First-principles data

We ran r²SCAN on HSE06 geometries on a defect pair of a hydrogen interstitial and a vacancy on the gallium sublattice in wurtzite gallium mononitride (charge 0, spin 1, about Cs symmetry, nucleus: Ga with 4 N at 1.89 to 1.98 Å, 4.7 Å from the atom with the most spin) (remark: the isotropic part lacks core polarization; in a test radical the isotropic part was over 25% off the all-electron value) and found that its isotropic hf interaction constant a of ⁶⁹Ga is -15.4 MHz and its ⁶⁹Ga anisotropic hyperfine parameter b (A∥ = a + 2b) is 1.10 MHz.
We ran DD-PBE0 on HSE06 geometries on chromium at the gallium position in monoclinic indium gallium zinc oxide in P2/m (Ga and Zn ordered in rows, charge 0, spin 3/2, about Cs symmetry, nucleus: Ga with 5 O at 1.86 to 2.20 Å, 3.36 Å from the atom with the most spin, mean of 2 alike) (remark: the isotropic part lacks core polarization) and found that its isotropic hf interaction constant a of ⁶⁹Ga is 24.5 MHz and its ⁶⁹Ga anisotropic hyperfine parameter b (A∥ = a + 2b) is 0.95 MHz.
We ran DD-PBE0 on HSE06 geometries on O on As's site next to a vacancy of Ga in zinc-blende GaAs in F-43m (charge 0, spin 1, about Cs symmetry, nucleus: Ga with 4 As at 2.44 to 2.47 Å, 2.44 Å from the atom with the most spin, mean of 2 alike) (remark: the isotropic part lacks core polarization) and found that its isotropic hf interaction constant a of ⁶⁹Ga is -16.6 MHz and its ⁶⁹Ga anisotropic hyperfine parameter b (A∥ = a + 2b) is 1.52 MHz.
We ran DD-PBE0 on HSE06 geometries on a phosphorus–gallium divacancy in zinc-blende gallium monophosphide in F4̄3m (charge +2, spin 1, about Cs symmetry, nucleus: Ga with 4 P at 2.35 to 2.37 Å, 2.35 Å from the atom with the most spin) (remark: the isotropic part lacks core polarization) and found that its isotropic hf interaction constant a of ⁶⁹Ga is -21.5 MHz and its ⁶⁹Ga anisotropic hyperfine parameter b (A∥ = a + 2b) is 1.13 MHz.
We ran r²SCAN on HSE06 geometries on a defect pair of interstitial oxygen and aluminum at the gallium position in β-gallium sesquioxide (charge +1, spin 1/2, on the Ga site with 6 O at a mean 2.00 Å, about C1 symmetry, nucleus: Ga with 6 O at 1.91 to 2.09 Å, 2.91 Å from the atom with the most spin) (remark: the isotropic part lacks core polarization; in a test radical the isotropic part was over 25% off the all-electron value) and found that its isotropic hf interaction constant a of ⁶⁹Ga is -25.1 MHz and its ⁶⁹Ga anisotropic hyperfine parameter b (A∥ = a + 2b) is -0.30 MHz.
When Al on Si's site next to Ga on Si's site in diamond cubic Si in Fd-3m (charge -1, spin 1/2, about C3v symmetry, nucleus: Ga with 3 Si at 2.37 Å and 1 Al at 2.60 Å, part of the defect and with the most spin) is calculated with DFT-HSE06 (remark: the isotropic part lacks core polarization), the isotropic hf interaction constant a of ⁶⁹Ga is 14.2 MHz and the ⁶⁹Ga anisotropic hyperfine parameter b (A∥ = a + 2b) is 87.7 MHz.